DFT results

At the ωB97X-D3(BJ) level, gaseous LaBr (name: lanthanum monobromide) (remark: a ground state's spin is unsure) shows a d(La–Br) of 2.662 angstrom.